Simulation summary

compound & case & functional & remark & shift of the vacuum level by the adsorbate (relative to the adsorbate-free surface) [eV] \\
\hline
hydroxylated alpha-phase Al$_2$O$_3$ (0001) with 15.3 × 10¹⁴ bridging OH groups per cm² & reacted PF5 (split into F4HOP (with OH from the slab, with no bond to the surface) and F (on Al)), θ = 0.73 nm⁻² & r2SCAN on r2SCAN+rVV10 geometries & other products may be lower & 0.85 \\
amorphous SiO$_2$ with 4.1 OH groups/nm² & reacted acetone (inserted into a surface Si-O bond), θ = 0.69 nm⁻² & r2SCAN on r2SCAN+rVV10 geometries & one small patch, and a learned potential made the glass; the surface is metastable, as it has a lower form; other products may be lower & -0.44 \\
silicon (100) surface (2×1) whose dimers each carry one hydrogen atom and one OH group, with all the groups on the same side of the row & reacted MeSO3H (split into CH4O2S (with no bond to the surface) and O (on Si)), θ = 0.85 nm⁻² & r2SCAN on r2SCAN+rVV10 geometries & other products may be lower & 0.27 \\
fluorinated monoclinic HfO2(-111), with 18.3 F per nm² & intact adsorbed acetic acid, coverage 0.76 per nm² & r2SCAN on r2SCAN+rVV10 geometries & the surface is metastable, as it has a lower form; a bond of the surface opens & -0.78 \\
β-Si$_3$N$_4$(0001) slab terminated by 6.0 NH$_2$ and 6.0 NH per square nanometer of surface & intact adsorbed SiCl2, θ = 0.67 nm⁻² & r2SCAN on r2SCAN+rVV10 geometries & at best metastable, as a reacted form is lower & 1.27 \\